Calculated properties

Calculations on Ti₂Pt₃Ga in P4/mmm, tetragonal with MACE-MPA-0 (machine-learned potential) yield an atomic volume of 15.7 Å³/atom.
Calculations on PdMn₇ in Fm3̄m, cubic (-1% equibiaxial strain in (001)) with PBEsol+SOC (remark: doubtful: the cells may be in different spin or electronic states, so their differences needn't come from the stated change) yield a magnetic moment per atom of 0.31 μ_B/atom.
Calculations on In₆NP₄As in R3, rhombohedral (-2% equibiaxial strain in (0001)) with HSE06 yield a calculated electronic band gap of 0.51 eV.
With HISS, we obtain for ordered Cd₀.₅Hg₀.₂₅Zn₀.₂₅Te in P3m1, trigonal (+4.5% [0001]/[112̄0] shear strain) (remark: without LO-TO splitting) a highest Γ-point phonon frequency of 182 cm-1.
With PET-MAD-S 1.6 (machine-learned potential), we obtain for SrCuGe in P6₃/mmc, hexagonal a min. optical phonon freq. at Γ (imag. as negative) of 71.75 cm-1.
Calculations on Cd₃Zn₃S₂Se₄ in Cm, monoclinic with PBEsol+U yield a calculated direct gap Eg,dir of 0.998 eV.
With HSE06, we obtain for Ba₂SrNSb in P4/mmm, tetragonal (with the lattice vectors of Ba₂SrNBi) a calculated electronic band gap of 0.36 eV.
Experiment gives LiInS2 (Pna21) a band gap of 3.56 eV (298 K). Calculations on chalcopyrite LiInS₂ in I4̄2d, tetragonal with HSEsol+SOC yield a calculated direct gap Eg,dir of 3.255 eV and a reciprocal of the direction-averaged inverse hole effective mass of 0.595 m0.
Calculations on BTe in P3̄m1, trigonal with PBEsol on HSE06 bands + SOC yield a one-third of the trace of the electron mobility tensor at 300 K of 117.0 cm²/Vs, a μe in the basal plane at 300 K of 137.8 cm²/Vs, an electron mobility along the c axis at 300 K of 75.53 cm²/Vs and a c-axis μp at 300 K of 62.42 cm²/Vs.
With HSE06, we obtain for Zr3VC4 in Cmmm (remark: without LO-TO splitting) a highest Γ-point phonon frequency of 758 cm-1.
Calculations on Zr₄CdAg in P4/mmm, tetragonal with MACE-MPA-0 (machine-learned potential) yield an atomic volume of 22.0 Å³/atom.
Calculations on CdBiP in I212121 with vdW-DF3-opt1 yield a calculated electronic band gap of 0.00 eV.